We ran r2SCAN on an O vacancy decorated with 2 H atoms in the interfacial region of GeO2 on Ge(001) (distance from interface 1 into the amorphous GeO2: 0.4 Å) (remark: one site in one model; this method missed its lab check) and found that its Ge-H bond length (charge state 0) is 1.532 Å, its harmonic Ge-H stretch wavenumber (charge state 0) is 2070 cm-1, its anharmonic Ge-H stretch wavenumber (charge state 0) is 1986 cm-1, its harmonic Ge-D stretch wavenumber (charge state 0) is 1474 cm-1 and its anharmonic Ge-D stretch wavenumber (charge state 0) is 1432 cm-1.